Computed values

Q: What does rigid-ion Morse (force field) give for Mn3Co2O5 [No. 166] (ε_biax = -1.5% in the (11-20) plane)?
A: The E_strained − E_unstrained is 4.098 meV/atom and the direction-averaged in-plane stress σ_ip (positive for tension) is -4.301 GPa.

Q: What does SevenNet-0 (machine-learned potential) give for ordered HgSe0.5Te0.5 [No. 156] ([11-20] axis strained by +3%, remaining dimensions unchanged)?
A: The E_strained − E_unstrained is 4.213 meV/atom and the uniaxial stress (+ tensile, − compressive) is 1.308 GPa.

Q: What does SevenNet-0+D3(BJ) (machine-learned potential) give for HfTi2Ni3Sn3 [No. 44] (under uniaxial strain of -0.8% in the [001] direction)?
A: The E_strained − E_unstrained is 0.506 meV/atom and the uniaxial stress (+ tensile, − compressive) is -1.141 GPa.

Task: estimate the MACE-MPA-0 (machine-learned potential) result for BiVO4 [No. 125] (under uniaxial strain of +2.4% in the [100] direction).
Answer: E_strained − E_unstrained 1.917 meV/atom and uniaxial stress (+ tensile, − compressive) 1.900 GPa